Simulation summary

According to PBEsol on HSE06 geometries, Li_{In} in cubic In2O3 (charge -1, spin 1/2, on the In site with 6 O at a mean 2.19 Å, about C1 symmetry, nucleus: In with 6 O at 2.09 to 2.28 Å, 2.28 Å from the atom with the most spin) (remark: this charge is never the stable one; the isotropic part lacks core polarization) has a ¹¹⁵In isotropic hyperfine constant of -67.2 MHz and an axial component of the ¹¹⁵In hyperfine tensor, (A∥ − a_iso)/2 of -1.76 MHz.

According to DD-PBE0 on HSE06 geometries, vanadium (V, which isn't a vacancy) on Ga's site in InGaZnO4 [P2/m] (Ga and Zn ordered in rows, charge +1, spin 1/2, about Cs symmetry, nucleus: In with 6 O at 2.14 to 2.22 Å, 3.63 Å from the atom with the most spin, mean of 2 alike) (remark: the isotropic part lacks core polarization) has a ¹¹⁵In isotropic hyperfine constant of 40.1 MHz and an axial component of the ¹¹⁵In hyperfine tensor, (A∥ − a_iso)/2 of 2.15 MHz.